Calculated properties

According to DFT-r2SCAN, Mn-doped SiGe (F-43m, 7.3×10²⁰ cm⁻³, 3.12% of Si sites substituted) (neutral dopants arranged periodically in an ordered alloy, fixed undoped r2SCAN cell, without spin-orbit interaction) (remark: not checked against measurements; its carriers are neither clearly free nor bound; the valence band edge is ill-defined) has a mean energy of the lowest minority-spin Mn d level in the conduction band (above the valence band edge) of 1.59 eV, a bottom of the lowest minority-spin Mn d level in the conduction band (above the valence band edge) of 1.13 eV, a top of the lowest minority-spin Mn d level in the conduction band (above the valence band edge) of 2.27 eV, a filling of the lowest minority-spin Mn d level in the conduction band of 0.0 % and a share on Mn of the lowest minority-spin Mn d level in the conduction band of 48 %.